When Zn–Zr–Hf–O glass (20 at.% Zn, 12 at.% Zr, 8 at.% Hf and 60 at.% O) is calculated with r2SCAN with HSE06's shift (remark: a learned potential made the glass), the theoretical Tauc gap is 4.46 eV and the refractive index at 633 nm is 2.075.

When Zr–Ti–Ta–Lu–O glass (14.7 at.% Zr, 8.8 at.% Ti, 6.8 at.% Ta, 2.3 at.% Lu and 67.4 at.% O) is calculated with r2SCAN with HSE06's shift (remark: a learned potential made the glass), the theoretical Tauc gap is 4.33 eV and the refractive index at 633 nm is 2.214.

When amorphous Sn71Zr15Zn14 oxide is calculated with r2SCAN with HSE06's shift (remark: a learned potential made the glass), the theoretical Tauc gap is 2.75 eV and the refractive index at 633 nm is 2.076.

When Hf–La–Si–O glass (18.1 at.% Hf, 8.7 at.% La, 8 at.% Si and 65.2 at.% O) is calculated with r2SCAN with HSE06's shift (remark: a learned potential made the glass), the theoretical Tauc gap is 5.81 eV and the refractive index at 633 nm is 1.951.

We ran r2SCAN with HSE06's shift on amorphous Zr37Hf35La28 oxide (remark: a learned potential made the glass) and found that its theoretical Tauc gap is 5.21 eV and its refractive index at 633 nm is 2.101.

We ran r2SCAN with HSE06's shift on Al–Si–O–N glass (33.8 at.% Al, 8.4 at.% Si, 38.1 at.% O and 19.6 at.% N) (remark: a learned potential made the glass) and found that its theoretical Tauc gap is 4.93 eV and its refractive index at 633 nm is 1.798.

We ran r2SCAN with HSE06's shift on Si–Al–Sr–O glass (25.2 at.% Si, 5.4 at.% Al, 5.4 at.% Sr and 64 at.% O) (remark: a learned potential made the glass) and found that its theoretical Tauc gap is 6.83 eV and its refractive index at 633 nm is 1.531.

We ran r2SCAN with HSE06's shift on Hf–Ge–O glass (24.7 at.% Hf, 8.7 at.% Ge and 66.7 at.% O) (remark: a learned potential made the glass) and found that its theoretical Tauc gap is 5.26 eV and its refractive index at 633 nm is 2.022.

We ran r2SCAN with HSE06's shift on Nb–Al–Ti–O glass (22.4 at.% Nb, 6.4 at.% Al, 1.8 at.% Ti and 69.3 at.% O) (remark: a learned potential made the glass) and found that its theoretical Tauc gap is 4.22 eV and its refractive index at 633 nm is 2.098.

We ran r2SCAN with HSE06's shift on GeSeS glass (atomic ratio Ge:Se:S = 22:72:6) (remark: a learned potential made the glass; this method failed a lab check: Tauc gap, between like materials) and found that its theoretical Tauc gap is 1.92 eV.

We ran r2SCAN with HSE06's shift on Si–Zr–La–O–N glass (25 at.% Si, 7.2 at.% Zr, 5.7 at.% La, 40.4 at.% O and 21.7 at.% N) (remark: a learned potential made the glass) and found that its theoretical Tauc gap is 4.30 eV and its refractive index at 633 nm is 1.938.

When Si–Mg–O–N glass (33.2 at.% Si, 9.9 at.% Mg, 18.2 at.% O and 38.7 at.% N) is calculated with r2SCAN with HSE06's shift (remark: a learned potential made the glass), the theoretical Tauc gap is 4.88 eV and the refractive index at 633 nm is 1.886.

We ran r2SCAN with HSE06's shift on Sn–W–Zn–O glass (25 at.% Sn, 4.6 at.% W, 3.3 at.% Zn and 67.1 at.% O) (remark: a learned potential made the glass) and found that its theoretical Tauc gap is 3.01 eV and its refractive index at 633 nm is 2.047.

When GeAsTe glass (atomic ratio Ge:As:Te = 39:22:39) is calculated with r2SCAN with HSE06's shift (remark: a learned potential made the glass; this method failed a lab check: Tauc gap, between like materials), the theoretical Tauc gap is 0.346 eV.

When Zr–Te–O glass (5.7 at.% Zr, 27.7 at.% Te and 66.7 at.% O) is calculated with r2SCAN with HSE06's shift (remark: a learned potential made the glass), the theoretical Tauc gap is 3.67 eV and the refractive index at 633 nm is 2.155.

When Al–Ta–Hf–O glass (15.8 at.% Al, 9.9 at.% Ta, 8.6 at.% Hf and 65.7 at.% O) is calculated with r2SCAN with HSE06's shift (remark: a learned potential made the glass), the theoretical Tauc gap is 4.96 eV and the refractive index at 633 nm is 1.943.

When amorphous In56Ge25W19 oxide is calculated with r2SCAN with HSE06's shift (remark: a learned potential made the glass), the theoretical Tauc gap is 3.62 eV and the refractive index at 633 nm is 1.972.

We ran r2SCAN with HSE06's shift on aluminum oxide glass (remark: a learned potential made the glass) and found that its theoretical Tauc gap is 5.48 eV and its refractive index at 633 nm is 1.670.

We ran r2SCAN with HSE06's shift on Si–Sr–Al–Zr–O–N glass (12 at.% Si, 11.1 at.% Sr, 9.9 at.% Al, 9.9 at.% Zr, 32 at.% O and 25.1 at.% N) (remark: a learned potential made the glass) and found that its theoretical Tauc gap is 3.79 eV and its refractive index at 633 nm is 1.997.

When Ge–Ti–Nb–Te–O glass (17.5 at.% Ge, 7.3 at.% Ti, 2 at.% Nb, 6.3 at.% Te and 67 at.% O) is calculated with r2SCAN with HSE06's shift (remark: a learned potential made the glass), the theoretical Tauc gap is 4.08 eV and the refractive index at 633 nm is 1.927.

We ran r2SCAN with HSE06's shift on La–Hf–Ta–O glass (18.2 at.% La, 9.1 at.% Hf, 7.7 at.% Ta and 64.9 at.% O) (remark: a learned potential made the glass) and found that its theoretical Tauc gap is 5.24 eV and its refractive index at 633 nm is 2.051.

When amorphous Si66Al24B10 oxide is calculated with r2SCAN with HSE06's shift (remark: a learned potential made the glass), the theoretical Tauc gap is 7.02 eV and the refractive index at 633 nm is 1.494.

When amorphous Mg38Al31Si31 oxide is calculated with r2SCAN with HSE06's shift (remark: a learned potential made the glass), the theoretical Tauc gap is 5.57 eV and the refractive index at 633 nm is 1.608.

We ran r2SCAN with HSE06's shift on B–Si–Zr–O glass (13.9 at.% B, 13.9 at.% Si, 7.8 at.% Zr and 64.3 at.% O) (remark: a learned potential made the glass) and found that its theoretical Tauc gap is 5.79 eV and its refractive index at 633 nm is 1.617.

We ran r2SCAN with HSE06's shift on amorphous Ta72La16Al12 oxide (remark: a learned potential made the glass) and found that its theoretical Tauc gap is 4.81 eV and its refractive index at 633 nm is 2.048.

We ran r2SCAN with HSE06's shift on amorphous As24Ga17Se59 (remark: a learned potential made the glass; this method failed a lab check: Tauc gap, between like materials) and found that its theoretical Tauc gap is 1.59 eV.

When B–Si–O–N glass (23.2 at.% B, 15.5 at.% Si, 52.1 at.% O and 9.2 at.% N) is calculated with r2SCAN with HSE06's shift (remark: a learned potential made the glass), the theoretical Tauc gap is 6.56 eV and the refractive index at 633 nm is 1.534.

We ran r2SCAN with HSE06's shift on Zr–La–Si–Al–O glass (14.6 at.% Zr, 10.3 at.% La, 7.1 at.% Si, 3.6 at.% Al and 64.3 at.% O) (remark: a learned potential made the glass) and found that its theoretical Tauc gap is 5.54 eV and its refractive index at 633 nm is 1.961.

We ran r2SCAN with HSE06's shift on Si–B–O–N glass (28.4 at.% Si, 6.7 at.% B, 61 at.% O and 3.9 at.% N) (remark: a learned potential made the glass) and found that its theoretical Tauc gap is 6.45 eV and its refractive index at 633 nm is 1.500.

We ran r2SCAN with HSE06's shift on Si–Ge–Al–Ca–O glass (18.8 at.% Si, 7.4 at.% Ge, 5.7 at.% Al, 3.5 at.% Ca and 64.5 at.% O) (remark: a learned potential made the glass) and found that its theoretical Tauc gap is 5.60 eV and its refractive index at 633 nm is 1.542.

We ran r2SCAN with HSE06's shift on Hf–Al–O–N glass (24.3 at.% Hf, 13.7 at.% Al, 47.7 at.% O and 14.3 at.% N) (remark: a learned potential made the glass) and found that its theoretical Tauc gap is 4.18 eV and its refractive index at 633 nm is 2.120.

When Ta–Al–Hf–O glass (11.3 at.% Ta, 11 at.% Al, 11 at.% Hf and 66.7 at.% O) is calculated with r2SCAN with HSE06's shift (remark: a learned potential made the glass), the theoretical Tauc gap is 4.96 eV and the refractive index at 633 nm is 1.971.